First-principles data

With HSE06 hybrid DFT, we obtain for the gallium-gallium pair ($\mathrm{Ga_{As}}$–$\mathrm{Ga_{As}}$) in zinc-blende GaAs in F$\bar{4}$3m (charge 0, spin 1, about Cs symmetry, nucleus: As with 4 Ga at 2.45 to 2.47 Å, 3.98 Å from the atom with the most spin) (remark: the ground state is unsure; the isotropic part lacks core polarization; in a test radical the isotropic part was over 25% off the all-electron value) a ⁷⁵As isotropic hfcc of 12.7 MHz and a ⁷⁵As anisotropic HFCC (A∥ − A$_{iso}$)/2 of 9.36 MHz.